First-principles data

## Sr$_{2}$Ga$_{5}$Sn in Cmcm, No. 63
r2SCAN results
states at the Fermi level per eV per atom of its element (Sr 4d): 0.29
states at the Fermi level per eV per atom of its element (Ga 4s): 0.057
states at the Fermi level per eV per atom of its element (Ga 4p): 0.22
states at the Fermi level per eV per atom of its element (Sn 5s): 0.045
states at the Fermi level per eV per atom of its element (Sn 5p): 0.29

## Sr$_{3}$Ni$_{2}$Zn$_{2}$As$_{4}$ in P$\bar{3}$m1, No. 164
r2SCAN results
volume: 22 Å³ per atom

## Ba$_{3}$Ti$_{2}$MoO$_{9}$ in C2/m, No. 12
r2SCAN+U results
net magnetic moment: 0.0 μB per atom

## Li3Co9O16 in P1
r2SCAN+U results
volume: 9 Å³ per atom

## Fe$_{2}$AsS$_{3}$ in Pm, No. 6
r2SCAN results
field gradient Vzz (As): 21.9 ×10²¹ V/m²
field gradient's asymmetry (As): 0.71
quadrupole coupling size (As): 165 MHz
highest NQR line (As): 89.0 MHz

## Cr$_{2}$ZrSbO$_{8}$ in Cmmm, No. 65, 121Sb Mössbauer resonance
r2SCAN results
isomer shift against InSb (Sb): 8.30 mm/s
quadrupole coupling (Sb): 0.47 mm/s
field gradient Vzz (Sb): 1.06 ×10²¹ V/m²
field gradient's asymmetry (Sb): 0.97

## MgAu$_{2}$Ga$_{2}$ in P6$_{3}$/mmc, No. 194
r2SCAN results
reflectance (450 nm): 65 %
reflectance (550 nm): 69 %
reflectance (633 nm): 74 %
reflectance (650 nm): 74 %

## MnCrTi$_{3}$(PO$_{4}$)$_{6}$ in P1, No. 1
r2SCAN+U shifted to the HSE06 gap results
refractive index at 589 nm (at 21° from c): 1.92
refractive index at 589 nm (at 42° from b): 2.04
refractive index at 589 nm (at 34° from a): 2.11

## SrIn$_{2}$Bi in P4/mmm, No. 123
r2SCAN+rVV10 results
electrons per atom (filled shells, Bi 6p): 3.6
band centre from the Fermi level (filled shells, Bi 6p): -2.36 eV

## spinel CuCr$_{2}$Se$_{4}$
r2SCAN + SOC results
spin magnetisation: 0.44 T
experiment: saturation moment per atom 0.706 μB (spinel, 4 K)

## Np$_{2}$BrF$_{6}$ in C2/m, No. 12
r2SCAN results
net magnetic moment: 0.8 μB per atom

## Cu$_{3}$Sn in I4/mmm, No. 139
r2SCAN results
permittivity at 633 nm (ε1): -12
permittivity at 633 nm (ε2): 12